Within DD-PBE0 on HSE06 geometries, a Be atom occupying a Si lattice site paired with interstitial H in 4H-SiC (4H polytype, charge 0, spin 1/2, on the quasi-cubic site of Si, about C1 symmetry, nucleus: C with 3 Si at 1.86 to 1.87 Å and 1 Be at 1.93 Å, with the most spin) is found to have a ¹³C Fermi contact term a of 22.0 MHz, an anisotropic ¹³C HFC A<sub>aniso</sub> (A∥ = A<sub>iso</sub> + 2A_aniso) of 24.1 MHz and a net unpaired spin inside the atomic Voronoi polyhedron of 0.239 electrons.
Hg on a lattice site in cubic diamond (C) (charge +1, spin 3/2, about Td symmetry, nucleus: C with 4 C at 1.49 to 1.56 Å, 1.49 Å from the atom with the most spin, mean of 12 alike) was studied in PBEsol on HSE06 geometries, where its ¹³C Fermi contact term a equals -3.42 MHz, its anisotropic ¹³C HFC A<sub>aniso</sub> (A∥ = A<sub>iso</sub> + 2A_aniso) equals 0.80 MHz and its net unpaired spin inside the atomic Voronoi polyhedron equals 0.019 electrons.